DFT results

WMoS3Se (space group Imm2), neutral W vacancy, 24-atom supercell, referenced to the pure elements by r2SCAN+D3(BJ)-ATM => formation energy E_f 5.32 eV